Simulation summary

SiH3SiH2 adsorbed on Ru/Si-terminated CsCl-type RuSi(110) precovered with 3.1 PF3 per nm² (in-plane cell area 0.97 nm²) was studied in optB88-vdW//rev-vdW-DF2 (remark: the same calculation in rev-vdW-DF2 missed its lab check on clean surfaces; an adsorbate has partly split; a bond is so stretched that an adsorbate may be little more than its pieces; an adsorbed state may be short-lived), where its change in adsorption energy from the clean surface (positive if weaker) equals 0.34 eV.
Within RPBE//rev-vdW-DF2, CH3CHOH adsorbate on Rh(111) predosed with 1.3 hfac per square nanometre (1.57 nm² cell, hfac: hexafluoroacetylacetonate) (remark: the same calculation in rev-vdW-DF2 missed its lab check on clean surfaces; the clean surface's cell may differ in width) is found to have a change in adsorption energy from the clean surface (positive if weaker) of -0.16 eV.